{"compound": "HfAl2Ga intermetallic", "space_group": "F222, orthorhombic", "method": "HSEsol", "remark": "doubtful: it includes the strain energy of another functional's geometry", "ΔH_mix relative to HfGa3 (I4/mmm) and HfAl3 (I4/mmm) [meV atom⁻¹]": 2.616}